Formula & Theory & Remark & Result \\
\hline
titanium-doped MoTe2 with a dopant concentration of 10^16.6 cm⁻³, annealed at 600 °C after growth at 720 °C, an anion share of 1 and a hydrogen partial pressure of 10^−4 bar & HSE06 defect energies with mass action & - & decimal logarithm of the hole number density per cubic centimetre 16.57; base-10 logarithm of the equilibrium solubility in cm⁻³ 19.26; supersaturation in energy terms -0.671 eV \\
Zn-doped GaAs (10^17 cm⁻³) grown at 1000 °C with an anion share of 0.3 & VASP (PBEsol with hybrid band edges) & - & decimal logarithm of the hole number density per cubic centimetre 17.01; compensating charge density (log10 of the value in cm⁻³) 14.37; base-10 logarithm of the equilibrium solubility in cm⁻³ 20.00; supersaturation in energy terms -1.40 eV \\
crystal of CuGaS2 grown at anion share 1, copper share 1 and a temperature of 500 °C, with beryllium doping of 10^18.5 per cm³ & VASP (PBEsol) & - & decimal logarithm of the hole number density per cubic centimetre 20.42; compensating charge density (log10 of the value in cm⁻³) 15.74; supersaturation in energy terms -0.263 eV \\
Zn-doped CuI (10^17 cm⁻³) grown at 350 °C with an anion share of 0.77 & HSE (33% exact exchange) defect energies in mass action & - & decimal logarithm of the hole number density per cubic centimetre 20.18 \\
SnS, doped with 10^19 cm⁻³ Na, grown at 500 °C with anion share 1 and 10^−2.5 bar of hydrogen, annealed at 275 °C & VASP (PBEsol with hybrid band edges) & hydrogen from H2 or its compound with the anion, whichever gives it the lower chemical potential & decimal logarithm of the hole number density per cubic centimetre 19.36; compensating charge density (log10 of the value in cm⁻³) 12.64; base-10 logarithm of the equilibrium solubility in cm⁻³ 20.23; supersaturation in energy terms -0.368 eV \\
Al-doped 4H-SiC (N_Al = 10^20.2 cm⁻³, T_growth = 2200 °C, anion share = 1) & our DFT code (r2SCAN) & - & decimal logarithm of the hole number density per cubic centimetre 19.77; base-10 logarithm of the equilibrium solubility in cm⁻³ 20.65; supersaturation in energy terms -0.480 eV \\
4H-SiC crystal grown in hydrogen (10^0 bar, 1200 °C, anion share 1) with Ga incorporated at 10^17 cm⁻³ & VASP (PBEsol with hybrid band edges) & hydrogen from H2 or its compound with the anion, whichever gives it the lower chemical potential & decimal logarithm of the hole number density per cubic centimetre 14.42; acceptor level above the valence band maximum 0.454 eV; supersaturation in energy terms -0.0796 eV \\
InAs–GaAs mixed crystal with 47% GaAs and Zn impurities at a density of 10^18.1 cm⁻³ (growth conditions: 600 °C, anion share 0.55) & our DFT code (r2SCAN) & - & decimal logarithm of the hole number density per cubic centimetre 18.05; acceptor level above the valence band maximum 0.0188 eV; supersaturation in energy terms -0.695 eV \\